* low-density a-InGaZnO4 (ρ = 4.75 g/cm³), O atom (neighbours Zn at 2.05 Å (which has 4 O), Zn at 2.05 Å (4 O), In at 2.10 Å (5 O), In at 2.21 Å (5 O)), sample 4, generated by quenching, no defect introduced, smeared by 1 eV, energy axis anchored to the peak position measured for ZnO: r2SCAN with half a core hole (remark: such values missed their lab check; a learned potential made the glass) photon energy at which the O K-edge absorption cross section first reaches 0.25 Mb 531.50 eV, intensity-weighted mean energy of the O K-edge absorption (528–548 eV) 538.67 eV, E_peak (O K-edge XAS, peak 1 of 4) 534.1 eV, O K-edge XAS peak position (peak 2 of 4) 536.2 eV, energy position of peak 3 of 4 in the O K-edge absorption spectrum 538.1 eV, X-ray absorption peak energy E_p (O K edge, 4th of 4 peaks) 545.3 eV